Compound	Symmetry	Functional	Volume [Å^3/atom]
BaSrAuSb	F-43m	DFT (PBEsol)	31
orthorhombic Al1 Ca1 Mg1	Imma	SevenNet-0 (machine-learned potential)	24